DFT results

C4H18Cl6Hg3N2O2S2 [P-1]
functional: r2SCAN+rVV10
elastic constant (C24): -5.0 GPa
elastic constant (C25): -1.0 GPa
elastic constant (C26): -2.3 GPa
elastic constant (C34): -1.8 GPa
elastic constant (C35): 6.7 GPa
elastic constant (C36): -2.9 GPa

Pd2Y2O7 [Fd-3m]
functional: r²SCAN
elastic constant (C11): 324 GPa
elastic constant (C12): 138 GPa
elastic constant (C44): 108 GPa

Fe2AsP [Pmc21]
functional: r²SCAN
elastic constant (C44): 119 GPa
elastic constant (C55): 134 GPa
elastic constant (C66): 123 GPa

Cr2LaB6 [Immm]
functional: r²SCAN
elastic constant (C11): 384 GPa
elastic constant (C12): 67.3 GPa
elastic constant (C13): 68.7 GPa
elastic constant (C22): 365 GPa
elastic constant (C23): 126 GPa
elastic constant (C33): 495 GPa

HZO [P21]
functional: r²SCAN
elastic constant (C11): 402 GPa
elastic constant (C12): 130 GPa
elastic constant (C13): 143 GPa
elastic constant (C22): 394 GPa
elastic constant (C23): 107 GPa
elastic constant (C33): 371 GPa

SrPt2O4 [P-1]
functional: r²SCAN
elastic constant (C11): 152 GPa
elastic constant (C12): 95.6 GPa
elastic constant (C13): 79.9 GPa
elastic constant (C22): 259 GPa
elastic constant (C23): 113 GPa
elastic constant (C33): 265 GPa

Fe7V6 [R-3m]
functional: r²SCAN
elastic constant (C11): 302 GPa
elastic constant (C12): 95.5 GPa
elastic constant (C13): 74.7 GPa
elastic constant (C33): 308 GPa
elastic constant (C44): 69.5 GPa
elastic constant (C14): 18.7 GPa

TlAsO3 [R-3]
functional: r2SCAN+rVV10
elastic constant (C15): -6.5 GPa